Al2La intermetallic (space group Fd-3m, No. 227), one added atom of lanthanum, in an Al site, the original Al pushed off it
functional: RPBE + defect scattering theory
remark: not checked against measurements; less reliable, as a host atom has left its site
residual resistivity in the dilute limit: 76.3 μΩ cm per at.%